First-principles data

With r2SCAN+U, we obtain for monoclinic MgCoO2 [No. 11] a distance to the next valence band of its spin of 0.00 eV.
Calculations on trigonal Cs3CaZn2F9 [No. 164] with r2SCAN yield a r2SCAN gap without the coupling of 5.82 eV.
With r2SCAN, we obtain for orthorhombic ScHf2NiIr2Al3 [No. 38] a mean Bader basin volume (Sc) of 10.4 Å³, a mean Bader basin volume (Hf) of 13.3 Å³, a mean Bader basin volume (Ni) of 25.2 Å³, a mean Bader basin volume (Ir) of 28.9 Å³ and a mean Bader basin volume (Al) of 9.4 Å³.
Calculations on cubic La6CoRuIn2 [No. 225] with r2SCAN yield a mean Bader charge (La) of 1.07 e, a mean Bader charge (Co) of -1.29 e, a mean Bader charge (Ru) of -1.48 e and a mean Bader charge (In) of -1.83 e.
With r2SCAN, we obtain for monoclinic Sr6Cu2N [No. 14] a mean Bader charge (Sr) of 1.11 e, a mean Bader charge (Cu) of -2.29 e and a mean Bader charge (N) of -2.07 e.
Calculations on tetragonal LaMgAu2Zn [No. 119] with r2SCAN yield a formation energy of -0.7 eV per atom.
With r2SCAN, we obtain for Sc2Ti2Sb2N [I4/mmm] a field gradient Vzz (Sc) of -2.97 ×10²¹ V/m², a field gradient's asymmetry (Sc) of 0.12, a quadrupole coupling size (Sc) of 15.8 MHz, a highest NQR line (Sc) of 3.38 MHz, a field gradient Vzz (Ti) of -9.03 ×10²¹ V/m² and a field gradient's asymmetry (Ti) of 0.07.
With r2SCAN, we obtain for monoclinic Y2MnSn2 [No. 12] an electrons per atom (filled shells, Y 4d) of 2.1, a band centre from the Fermi level (filled shells, Y 4d) of -2.03 eV, an electrons per atom (filled shells, Mn 3d) of 5.5, a band centre from the Fermi level (filled shells, Mn 3d) of -3.36 eV, an electrons per atom (filled shells, Sn 5s) of 1.4 and a band centre from the Fermi level (filled shells, Sn 5s) of -7.97 eV.
With r2SCAN+U, we obtain for monoclinic MgCoMnO4 [No. 10] an elastic constant (C11) of 249 GPa, an elastic constant (C12) of 83.9 GPa, an elastic constant (C13) of 79.7 GPa, an elastic constant (C22) of 345 GPa, an elastic constant (C23) of 64.8 GPa and an elastic constant (C33) of 229 GPa.
With r2SCAN, we obtain for cubic Co3MnS4 [No. 215] an effective density of valence states at 300 K of 6.2e+20 per cm³, a distance to the next valence band of its spin of 0.00 eV and a distance to the valence top of the other spin of 0.25 eV.
With r2SCAN shifted to the HSE06 gap, we obtain for Tl2PaNpO6 [I4/mmm] an onset of direct absorption at 1 per μm of 3.16 eV, a theoretical onset above band gap of 0.07 eV, an onset of direct absorption at 10 per μm of 5.06 eV, a direct absorption at 589 nm of 0.00 per μm and an efficiency of an ideal solar cell 0.5 μm thick by direct absorption of 2.5 %.
Calculations on cubic Mg2NiIr [No. 225] with r2SCAN yield a shear modulus of 63.7 GPa, a Young's modulus of 164 GPa, a Poisson ratio of 0.29, a density of 8.75 g/cm³, a hydrostatic bulk modulus of 128 GPa and a universal anisotropy index of 1.3.
With r2SCAN+rVV10, we obtain for orthorhombic ordered LaTe0.2S0.8 [No. 71] a colour CIELAB (L*) of 57, a colour CIELAB (a*) of 23, a colour CIELAB (b*) of 12 and a colour CIELAB (C*) of 26.
With r2SCAN, we obtain for Ca8PtIn2 [C2/m] a mean Bader charge (Ca) of 1.20 e, a mean Bader charge (Pt) of -3.58 e and a mean Bader charge (In) of -3.00 e.
Calculations on tetragonal MnAg2Au [No. 139] with r2SCAN yield a log moment slope with log volume of 0.24 and a hydrostatic bulk modulus of 113 GPa.
With r2SCAN+U, we obtain for Sr2La2Mn4O11 [I4/mmm] an electrons per atom (filled shells, O 2p) of 5.1 and a band centre from the Fermi level (filled shells, O 2p) of -3.94 eV.
With r2SCAN, we obtain for tetragonal CaSc2Mg [No. 99] an absorption of a small sphere in water (400 to 700 nm) of 28 μm²/μm³ and an absorption of a small sphere in water (700 to 1350 nm) of 6.4 μm²/μm³.
With r2SCAN, we obtain for orthorhombic Ca2Au3 [No. 71] a resistivity times mean free path along worst axis of 21.3 ×10⁻¹⁶ Ω m².
Calculations on HfNiGe [Pnma] with r2SCAN yield a quadrupole coupling size (Ni) of 7.82 MHz, a highest NQR line (Ni) of 4.44 MHz, a field gradient Vzz (Ge) of 6.23 ×10²¹ V/m², a field gradient's asymmetry (Ge) of 0.01, a quadrupole coupling size (Ge) of 29.5 MHz and a highest NQR line (Ge) of 4.92 MHz.
With r2SCAN, we obtain for Sc2Mg2Fe [I4/mmm] an interband ε2 (3 eV) of 11 and an interband ε2 (5 eV) of 4.4.
Calculations on Tl2YBiS4 [P2/m] with r2SCAN shifted to the HSE06 gap + SOC yield a theoretical onset above band gap of 0.41 eV, an onset of direct absorption at 10 per μm of 2.02 eV, a direct absorption at 589 nm of 13 per μm and an efficiency of an ideal solar cell 0.5 μm thick by direct absorption of 19.1 %.
Calculations on MgAgAu4Zn2 [R-3m] with r2SCAN yield an electrons per atom (filled shells, Ag 4d) of 9.9, a band centre from the Fermi level (filled shells, Ag 4d) of -4.85 eV, an electrons per atom (filled shells, Au 5d) of 9.8, a band centre from the Fermi level (filled shells, Au 5d) of -4.90 eV, an electrons per atom (filled shells, Zn 3d) of 10 and a band centre from the Fermi level (filled shells, Zn 3d) of -7.75 eV.
Calculations on ZrAg2Zn9 [R-3m] with r2SCAN yield a bulk modulus of 104 GPa.
Calculations on Sc6Pd5Ga [Cmmm] with r2SCAN yield a nearest neighbours (Sc–Pd) of 2.80 Å and a nearest neighbours (Sc–Ga) of 2.88 Å.